Calculations on the hydrogen–nitrogen complex (H_i–N_O) in anatase titanium dioxide in #141 (charge +1, spin 1/2, about Cs symmetry, nucleus: Ti with 5 O at 1.87 to 1.99 Å and 1 N at 2.07 Å, 2.07 Å from the atom with the most spin, mean of 2 alike) with r2SCAN on HSE06 geometries (remark: this charge is never the stable one) yield a quadrupole coupling eQVzz/h of ⁴⁷Ti of -19.0 MHz and a net spin on the atom (in its Voronoi cell) of -0.024 electrons.